| Formula | Space group | Case | Method | Cell volume per atom [Å³ per atom] |
|---|---|---|---|---|
| NiMoO3 | R-3 | -1% biaxial strain in the (0001) plane | r²SCAN+rVV10 | 10.0 |